Computed values

GGA-PBEsol run on BeCdHgS₃ (Cm) finished: m_h* (harmonic average over directions) = 0.337 m0, arithmetic mean of the Voigt and Reuss shear moduli = 25.58 GPa, E_VRH = 68.35 GPa, Poisson's ratio (Hill) = 0.336, longitudinal wave velocity of the polycrystalline aggregate = 4.315 km/s